DFT results

formula & symmetry & system & theory & remark & result \\
\hline
Ba5Ag3 & Fmmm & Mg substituting for Ag (10-fold site), 1 in 12 & HSE & - & substitution energy E_sub 0.23 eV \\
(010)-oriented TiTaNi₂Si₂ surface & Amm2 & 5.9 Å film & MVS & - & vacuum work function 4.54 eV \\
stannite Cu2CdSnSe4 & I-42m & W substituting for Cu, 1 in 8 & GAM & doubtful: it includes the strain energy of another functional's geometry & substitution energy E_sub 3.65 eV \\
Ba5SnS6 & C2/m & - & HSE & - & calculated smallest valence-to-conduction band gap at the same k-point 2.818 eV \\